{"formula": "methylated amorphous SiO2 with 2.8 Si-CH3/nm² and 1.4 OH/nm² (model of SiOCH)", "case": "reaction O-H* + Ti(NMe2)4 → O-Ti(NMe2)3* + HNMe2 (Ti(NMe2)4 = tetrakis(dimethylamido)titanium), 1.45 nm² supercell, gas pressure 10 Pa", "xc": "transition-state theory on optB88-vdW//r2SCAN+rVV10", "remark": "r2SCAN+rVV10 missed its lab check on sticking probabilities; an upper limit; no saddle was found; one patch of a glass that a learned potential made; the slab may have a lower form", "log10 of net reaction events per site per second at 150 °C, disregarding competing reactions": 4.2, "log10 of net reaction events per site per second at 250 °C, disregarding competing reactions": 4.2, "log10 of net reaction events per site per second at 350 °C, disregarding competing reactions": 4.1, "log10 of net reaction events per site per second at 450 °C, disregarding competing reactions": 4.1}
{"formula": "amorphous Si3N4 surface with 4.3 NH2 nm⁻² and 4.3 NH nm⁻²", "case": "reaction NH2* + CF3C2H4SH → C3H4F3S* + NH3, 1.16 nm² supercell, gas pressure 10 Pa", "xc": "transition-state theory on HSE06-D3(BJ)//r2SCAN+rVV10", "remark": "r2SCAN+rVV10 missed its lab check on sticking probabilities; its edge-sharing tetrahedra may be unusually reactive; one patch of a glass that a learned potential made; the slab has a lower form", "log10 of net reaction events per site per second at 150 °C, disregarding competing reactions": -4.2, "log10 of net reaction events per site per second at 250 °C, disregarding competing reactions": -3.7, "log10 of net reaction events per site per second at 350 °C, disregarding competing reactions": -3.4, "log10 of net reaction events per site per second at 450 °C, disregarding competing reactions": -3.2}